CdHg5S6 (P1), neutral Hg on the S site (next to 2 Hg), 24-atom cell, chemical potentials of the pure elements; MS0 (remark: doubtful: it includes the strain energy of another functional's geometry); E_form 1.65 eV
NaZnSb (P4/nmm), neutral Na interstitial, under -1.5% of biaxial strain in the (001) plane, 24-atom cell, from the pure elements; TPSS (remark: doubtful: it includes the strain energy of another functional's geometry); E_form 1.33 eV